First-principles data

Task: estimate the r2SCAN-D4//ωB97X-D3(BJ) result for the gas-phase dissociative electron attachment e⁻ + Ru(CO)3(NCMe) → Ru(CO)3⁻ + MeCN (NCMe: acetonitrile) (remark: not checked against measurements).
Answer: thermochemical threshold at 0 K -0.47 eV

Q: What does r2SCAN+rVV10 give for the Cu monomer on a monolayer of Au strained pseudomorphically to W(110) (remark: the added element's arrangement is assumed)?
A: The shortest interatomic distance to Au at the top of the lowest hopping barrier is 2.46 angstrom, the height above the topmost atom of the clean surface at the saddle point of the lowest-barrier hop is 1.96 angstrom, the Bader charge at the transition state of the lowest-barrier hop is 0.22 e and the absolute Hirshfeld spin moment of the adatom at the saddle point of the easiest hop is 0.00 Bohr magnetons.

Task: estimate the r2SCAN-D4//PBE0-D3(BJ) result for the gas-phase reaction HfCl3(OH) → HfCl3 + OH (remark: not checked against measurements).
Answer: DH_298 (bond dissociation enthalpy) 544.2 kJ mol⁻¹

Q: What does HSE06 ΔSCF on r2SCAN+rVV10 geometries give for a surface Ge atom (bonded to 2 Ge, and to O of the adsorbate; 0.8 Å below the adsorbate-free surface's top heavy atom) beside reacted N2O (split into N2 (with no bond to the surface) and O (on Ge)) on pristine p(2×2)-reconstructed Ge(100) with buckled dimers (θ = 0.78 nm⁻²) (remark: a 3p hole stands in for the 3d one; other products may be lower; less sure, as electrons probably drifted into a level that the hole pulls down)?
A: The binding energy Eb of the germanium 3d5/2 level with respect to the vacuum level of the surface without adsorbates (calibrated to one measured line) is 34.63 eV and the Ge 3d5/2 core-level shift with respect to the substrate line is 0.81 eV.

Q: What does ωB97M-V/SMD//B3LYP-D4 with no outer waters give for [CrCl6]³⁻ in aqueous solution (S = 3/2 state in an octahedral environment)?
A: The Wiberg index W_Cr–Cl is 0.45.

Q: What does PBEsol give for In/Ta co-substituted rutile TiO2 (4 In and 4 Ta per 8 f.u., each replacing one Ti) (minimum-energy configuration among those sampled, fully optimized, P-421m symmetry, axes as in undistorted rutile, ordered a ≤ b) (remark: the same calculation in PBEsol on the r2SCAN+rVV10 structure missed its lab check)?
A: The optical relative permittivity parallel to a is 5.14, the high-frequency relative permittivity ε∞ in the b direction is 5.14 and the high-frequency dielectric constant along c is 5.52.

Task: estimate the HSE06 on r2SCAN geometries result for the (111) CTB in cubic InP (#216) (ortho-twin).
Answer: −eΔφ across the fault, going toward the cation face (φ = electrostatic potential) 0.018 eV

Q: What does r2SCAN with semicore states give for an O atom (bonded to 1 In and 3 Zn at 1.95 to 2.26 Å) in amorphous InGaZnO_x (In/Ga/Zn molar ratio 1/1/4) (no defects, quench #4) (remark: such values missed their lab check; a learned potential made the glass)?
A: The NQCC C_Q for ¹⁷O is -2.15 MHz.

Q: What does r2SCAN+rVV10//rev-vdW-DF2 give for Ta2B (I4/mcm) (remark: not checked against measurements; has imaginary modes)?
A: The heat of formation at 298 K from harmonic phonons is -0.606 eV atom⁻¹.

Q: What does PBEsol ΔSCF on r2SCAN+rVV10 geometries give for an O atom (bonded to C and Si, and to Ir of the surface) of intact adsorbed SiMe3(OMe) on bare (111)-oriented iridium surface (θ = 0.98 nm⁻²) (remark: not checked against measurements)?
A: The core-level O 1s binding-energy shift (relative to O bonded to C and Si in gaseous SiMe3(OMe), after adding the adsorbate-free surface's work function) is -0.10 eV.

Q: What does rev-vdW-DF2//r2SCAN+rVV10 give for MoCl5 adsorbed on a full inhibitor layer of acetic acid (bound by AcOH → C2H3O2* + ½ H2; 6.7 per nm²) on Cu (111), bare (A = 1.48 nm² per cell) (remark: not checked against measurements; the adsorbed precursor is ionized, so this holds only at about one per cell)?
A: The ΔE_ads for the molecularly adsorbed state (negative = stable) is -0.99 eV.

Q: What does HSE06 give for a Si atom (bonded to 4 O at 1.60 to 1.68 Å; 2.6 Å into the amorphous SiO2 from the SiO2/HfO2 interface nearest the channel's lower face) in a stack of HfO2/SiO2/Si0.75Ge0.25(001) (channel strained to Si) (remark: one small model of the interface; the alloy is an ordered stand-in)?
A: The net charge on Si from ground-state IAO population analysis is 1.83 e.

Q: What does LAK on r2SCAN geometries give for a Ga atom (bonded to 4 O; 3.42 Å from the defect) at interstitial H (charge -1; as H on metal; nearest metals Ga at 1.6 Å, In at 2.7 Å, Ga at 2.7 Å, Ga at 2.9 Å and Zn at 2.9 Å) in low-density a-InGaZnO4 (ρ = 5.24 g/cm³) (remark: such values missed their lab check; a learned potential made the glass; usually not the lowest form at this charge)?
A: The ⁷¹Ga C_Q is -7.4 MHz.

Task: estimate the HSE06 result for a Si dangling bond (backed by two Si and one O) near the interface of HfO2/SiO2 on Si(001) (0.5 Å into the Si from interface 4, the lower (001) face of Si against SiO2, total charge 0, reaction: Si-H + NH3 → Si-NH2 + H2) (remark: one path at one site in one model; the molecule starts bonded to another atom; not checked against measurements).
Answer: initial-state energy EIS referenced to the isolated neutral passivated dangling bond and NH3(g) -1.30 eV

Q: What does DD-RSH-CAM give for Rh on Ta's site in B-Ta2O5 (C2/c) (remark: less sure for a partly filled d or f shell)?
A: The triple acceptor level (2−/3−) above Ev is 4.70 eV and the triple acceptor level (2−/3−) below Ec is 0.96 eV.

Task: estimate the scalar-relativistic CCSD(T) result for an isolated pair of neutral Fe and Bi atoms (lowest electronic state found, relative to the separate atoms) (remark: not checked against measurements; lacks spin-orbit coupling, which matters here).
Answer: interatomic potential at 1.8 Å 5.598 eV, interatomic potential at 2 Å 1.469 eV, interatomic potential at 2.2 Å -0.255 eV and interatomic potential at 2.4 Å -0.742 eV

Q: What does one-shot HSE06 on r2SCAN+rVV10 orbitals and geometries give for a free-standing (110) film of 8 cation layers cut from monoclinic (P21/c) Hf0.5Zr0.5O2 (Hf and Zr in alternate planes, 2×1 cell, bare) (remark: not checked against measurements; the k-mesh can miss a band edge)?
A: The ionisation energy on the higher-vacuum-level side is 6.72 eV, the ionisation potential referenced to the lower of the two faces' vacuum levels is 6.67 eV, the higher-vacuum-level-side electron affinity is 1.49 eV, the depth of the conduction band minimum below the lower of the two surface vacuum levels is 1.44 eV and the theoretical energy band gap (counting any surface states) is 5.2 eV.

Q: What does scalar-relativistic r2SCAN give for a free pair of neutral cobalt and lead atoms (pair potential normalized to the Coulomb repulsion of the bare nuclei, lowest electronic state obtained) (remark: not checked against measurements; r2SCAN's free Co atom has a configuration that isn't the lowest in CCSD(T); lacks spin-orbit coupling, which matters here)?
A: The screening function at an interatomic distance of 1.6 Å is 0.000623, the screening function at an interatomic distance of 1.8 Å is 0.000189, the screening function at an interatomic distance of 2 Å is -2.68e-05 and the screening function at an interatomic distance of 2.2 Å is -0.000128.

Q: What does r2SCAN ΔSCF on r2SCAN+rVV10 geometries give for a C atom (in C2H5; bonded to 3 H and C) of the adsorbed product of the step ZnEt2 → ZnEt* + Et* on 0.25 ML O(hcp)/Ru(0001)-(2×2) (θ = 0.99 nm⁻²) (remark: its lab check passed, but had no case like this; the product may have lower forms)?
A: The Fermi-referenced C 1s XPS binding energy calibrated to a single measured peak is 284.35 eV.

Task: estimate the r²SCAN result for the 17 non-hydroxyl O atoms (those within 4 Å of the defect) at an O vacancy holding two H (charge +2; as one H on metal and a hydroxyl; the missing O was bonded to 1 In and 3 Zn; nearest metals In at 2.0 Å, Zn at 2.1 Å, Zn at 2.3 Å, Zn at 2.8 Å and Zn at 3.1 Å) in amorphous InGaZnO_x (In/Ga/Zn molar ratio 3/1/1) (remark: not checked against measurements; a learned potential made the glass; without the cell's charged background, about 0.2 eV higher per unit of positive charge).
Answer: site-averaged initial-state O 1s CLBE shift relative to the same sites without the defect 0.19 eV

Task: estimate the ωB97M-V//ωB97X-D3(BJ) result for the electron-induced loss of a singly charged fluorine cation from gas-phase ScOF leaving neutral ScO and 2 free electrons (remark: not checked against measurements).
Answer: thermochemical threshold at 0 K 23.52 eV

Task: estimate the rev-vdW-DF2//r2SCAN+rVV10 result for the reaction Mo(NtBu)2(NMe2)* + H2 → MoH(NtBu)2* + HNMe2 on methylated amorphous SiO2 (a model of SiOCH), with 2.8 Si-CH3 and 1.4 OH per nm², carrying the product of O-H* + Mo(NtBu)2(NMe2)2 → O-Mo(NtBu)2(NMe2)* + HNMe2 (A = 1.45 nm² per cell) (remark: not checked against measurements; one patch of a glass that a learned potential made; the reference surface relaxed to a lower form; the slab may have a lower form).
Answer: activation energy from the adsorbed state 1.35 eV, transition-state energy referenced to the reactants at infinite separation 1.29 eV, final-state energy with products adsorbed, relative to reactants at infinite separation -0.24 eV, ΔEr for non-interacting reactants going to non-interacting products 0.79 eV and product desorption energy 1.03 eV

Task: estimate the rev-vdW-DF2 result for an adsorbed F atom on IrSi(011) with Si termination (axes b < a < c, the most weakly bound atom of an adsorbed layer of 10.2 F atoms/nm² (8 per cell), with the others left on the surface, most stable site) (remark: metastable, as a structure with another adatom moved lies lower).
Answer: max. host atom displacement (combined effect of all F in the cell) 0.91 angstrom and elastic energy stored in the cell's host lattice by all its fluorine atoms 4.38 eV

Task: estimate the PBEsol on rescaled r2SCAN geometries result for a self-supporting film (orientation (111), thickness 1.9 nm) of cubic Ag (#225) ([10-1] transport, 8 ML slab, 300 K) (remark: not checked against measurements).
Answer: Sharvin conductance per width GSh/W at a Fermi-level offset of -0.2 eV 21.6 G₀/nm, Sharvin conductance per width GSh/W at a Fermi-level offset of -0.1 eV 21.9 G₀/nm, Sharvin conductance per width GSh/W at a Fermi-level offset of +0.1 eV 22.6 G₀/nm and Sharvin conductance per width GSh/W at a Fermi-level offset of +0.2 eV 22.8 G₀/nm